First-principles data

We ran DFT-r2SCAN on cubic platinum dialuminide (PtAl$_2$) (space group Fm$\bar{3}$m) (fluorite phase, relaxed tensile test along [111], constant confining pressure of 8 GPa, σ and ε referenced to the hydrostatically compressed crystal) (remark: past the first instability in r2SCAN) and found that its H(ε = 10%) − H(ε = 0) in tension is 59.8 meV atom⁻¹, its H(ε = 12.5%) − H(ε = 0) in tension is 88.4 meV atom⁻¹, its H(ε = 15%) − H(ε = 0) in tension is 120.4 meV atom⁻¹, its H(ε = 17.5%) − H(ε = 0) in tension is 156.4 meV atom⁻¹, its H(ε = 18.8%) − H(ε = 0) in tension is 175.4 meV atom⁻¹ and its H(ε = 20%) − H(ε = 0) in tension is 194.6 meV atom⁻¹. When cubic zirconium(III) nitride (ZrN) (space group Fm$\bar{3}$m) ((110)[1$\bar{1}$0] shear with a fixed superimposed hydrostatic pressure of 8 GPa, other stresses relaxed to their hydrostatic values, stress and strain in excess of the hydrostatic preload) is calculated with DFT-r2SCAN, the enthalpy change on shearing to 1.4% strain at constant pressure is 1.7 meV atom⁻¹, the enthalpy change on shearing to 3.5% strain at constant pressure is 10.8 meV atom⁻¹, the enthalpy change on shearing to 7% strain at constant pressure is 43.2 meV atom⁻¹ and the enthalpy change on shearing to 10.5% strain at constant pressure is 95.4 meV atom⁻¹.